Computed values

tetragonal germanium dioxide, started as Pnnm by LDA => energy relative to the rutile phase 0.000 meV atom⁻¹
rutile tin dioxide (#136), started as Pnnm by rev-vdW-DF2 => energy relative to the rutile phase 0.000 meV atom⁻¹
beta-cristobalite silica (#122) by revPBE => energy relative to the rutile phase -125.9 meV atom⁻¹